orthorhombic Al2Ga2P2BiSb [Pmm2, #25] / PET-OMAD-S (machine-learned potential) / B0 60 GPa
tetragonal AlAuSe2 [P42/m, #84] / GGA-PBEsol / B0 15 GPa